Computed values

| compound | space group | case | theory | remark | result |
|---|---|---|---|---|---|
| amorphous SiO2 surface carrying 4.1 × 10¹⁴ OH/cm² | - | band of the Si-Cl stretch of Cl bonded to Si (one mode per cell) at the reacting site after the step O-H* + SiMe3Cl → O-SiMe2Cl* + CH4, lateral cell size 1.5 nm² | r2SCAN+rVV10 | such values missed their lab check in r2SCAN+rVV10; one small patch, and a learned potential made the glass; the product may have lower forms; less sure, as it couples to atoms that were held | harmonic wavenumber 466 cm⁻¹; harmonic frequency with H replaced by D 452 cm⁻¹ |
| amorphous InGaZnO_x (In/Ga/Zn molar ratio 1/1/4) | - | In atom (bonded to 5 O; 2.99 Å from the defect) at an O vacancy (charge 0; the missing O was bonded to 1 In and 2 Zn; nearest metals Zn at 1.6 Å, Zn at 1.7 Å, In at 1.8 Å, Zn at 2.8 Å and In at 3.0 Å) | HSE06 on r2SCAN geometries | such values missed their lab check, which had only other elements; a learned potential made the glass | ¹¹⁵In quadrupolar coupling constant C_Q 209 MHz |
| F at a subsurface interstitial site of W(110) | - | weakest-bound F at 10.5 atoms/nm² (6/cell), most stable subsurface site at depth ≤ 2.15 Å, others still adsorbed | BEEF-vdW on rescaled rev-vdW-DF2 geometries | the same calculation in rev-vdW-DF2 missed its lab check on pure metals | relative energy vs. surface F 5.18 eV |
| TiSi2 | Cmcm, orthorhombic | P at a vacancy trap on the Ti sublattice | r2SCAN+rVV10 on rescaled r2SCAN geometries | not checked against measurements; the lowest interstitial has a host atom off its site, which may take a high barrier to reach; in the undisturbed crystal it would dissolve less, bind to vacancies more strongly and perhaps move faster | common logarithm of the vacancy content per matrix atom that puts half of the P in P–vacancy complexes at 100 °C -39.1; common logarithm of the vacancy content per matrix atom that puts half of the P in P–vacancy complexes at 400 °C -21.7; common logarithm of the vacancy content per matrix atom that puts half of the P in P–vacancy complexes at 800 °C -13.6 |